[PBEsol] MnTi₂S₂Se₂ (C2/m, no. 12): ΔEf = -1.15 eV per atom
[PBE0] Ba₂SrCaTi₄O₁₂ (I4/mmm, no. 139), biaxially strained by -1% in the (110) plane: computed energy gap = 4.13 eV
[LAK] hexagonal Ag2O (P-3m1): mean density of states in a window of roughly ±0.2 eV centred on EF = 0.596 states/eV per atom, mean carrier speed at the Fermi energy = 3.195 10⁵ m/s
[optB88-vdW] LiCH3O3 (Pna21): effective mass of electrons = 3.08 m_e